RuWO5 (I4mm) by LDA (remark: doubtful: it includes the strain energy of another functional's geometry) -> ΔH_f -1.60 eV/atom
Mn₂NiGaN (P4/mmm, tetragonal) by LDA -> ΔH_f -0.51 eV/atom
Ho₂NiS₄ (Pnma, orthorhombic) by PBE -> ΔH_f -1.71 eV/atom
EuSnNSb (P3m1) by PBE -> ΔH_f -0.02 eV/atom
Cd₂STe (P3m1, trigonal) by r2SCAN -> ΔH_f -0.63 eV/atom
Pb₄SSe₂Te (Pm, monoclinic) by PBEsol (remark: doubtful: it includes the strain energy of another functional's geometry) -> ΔH_f -0.45 eV/atom
ZrTiSe₄ (P-4m2, tetragonal) by PBE -> ΔH_f -0.91 eV/atom
Ga₄PAs₃ (Cm, monoclinic) by PBE+D3(BJ) -> ΔH_f -0.33 eV/atom
Au2PdIn3Sn6 (Cm) by PBE -> ΔH_f -0.06 eV/atom
Ca₂CoAg (P4/mmm, tetragonal) by PET-OMat-S (machine-learned potential) -> ΔH_f 0.07 eV/atom
SnMoS₄ (P-6m2, hexagonal) by RPBE (remark: doubtful: it includes the strain energy of another functional's geometry) -> ΔH_f -0.27 eV/atom
Ta₂NbN₃ (R32, rhombohedral) by revPBE -> ΔH_f -1.20 eV/atom
TaVSe₅ (I4mm, tetragonal) by PBE (remark: doubtful: it includes the strain energy of another functional's geometry) -> ΔH_f -0.23 eV/atom
PbRuO4 (Cmmm) by PBE -> ΔH_f -0.85 eV/atom
Hg2SSe (R-3m) by r2SCAN (remark: doubtful: it includes the strain energy of another functional's geometry) -> ΔH_f -0.13 eV/atom
cubic barium titanate by LDA -> ΔH_f -3.53 eV/atom; vs experiment: BaTiO3 (P4mm): formation enthalpy -1659.8 kJ/mol (298 K)
Sc₅GaN₆ (C2/m, monoclinic) by PBEsol -> ΔH_f -1.72 eV/atom
ZrW₃Si₄ (Pmm2, orthorhombic) by PBEsol -> ΔH_f -0.19 eV/atom
CaSc₂Si₂ (P4mm, tetragonal) by r2SCAN (remark: doubtful: it includes the strain energy of another functional's geometry) -> ΔH_f -0.34 eV/atom
Ge₅Si₃C₂ (Cm, monoclinic) by r2SCAN+SOC (remark: doubtful: it includes the strain energy of another functional's geometry) -> ΔH_f 0.35 eV/atom
Ta₂NbCN₂ (Imm2, orthorhombic) by PBE -> ΔH_f -0.89 eV/atom
TlGaSeTe (C2, monoclinic) by rSCAN (remark: doubtful: it includes the strain energy of another functional's geometry) -> ΔH_f -0.33 eV/atom
Si₇Ge (Cm, monoclinic) by rSCAN (remark: doubtful: it includes the strain energy of another functional's geometry) -> ΔH_f 0.02 eV/atom
GaAl₆PAs₆ (Imm2, orthorhombic) by PBE -> ΔH_f -0.48 eV/atom